Simulation summary

* freestanding (111)-oriented monoclinic HfO2 (P21/c) thin film with a thickness of 2 cation layers, lateral cell dimensions optimized, as-cut areas used, no adsorbates: r²SCAN+rVV10 (remark: not checked against measurements; the film left that phase as it relaxed, and what it became depends on the search) lower principal in-plane strain from the bulk's lattice (positive if tensile) -14.32 %, higher principal in-plane strain from the bulk's lattice (positive if tensile) -5.06 %, energy gained by relaxing the in-plane lattice 397.9 meV per cation
* a free-standing (100) film of 2 cation layers cut from polar orthorhombic (Pca21) Hf0.5Zr0.5O2, polar axis c, Hf and Zr in alternate planes, in-plane lattice relaxed, with areas as cut, bare, faces named by its polarization as cut: r²SCAN+rVV10 (remark: not checked against measurements; the film left that phase as it relaxed, and what it became depends on the search) lower principal in-plane strain from the bulk's lattice (positive if tensile) -8.47 %, higher principal in-plane strain from the bulk's lattice (positive if tensile) 9.93 %, energy gained by relaxing the in-plane lattice 452.9 meV per cation
* freestanding (001)-oriented monoclinic ZrO2 (P21/c) thin film with a thickness of 8 cation layers, lateral cell dimensions optimized, as-cut areas used, no adsorbates: r²SCAN+rVV10 (remark: not checked against measurements) lower principal in-plane strain from the bulk's lattice (positive if tensile) -3.53 %, higher principal in-plane strain from the bulk's lattice (positive if tensile) 1.42 %, energy gained by relaxing the in-plane lattice 32.9 meV per cation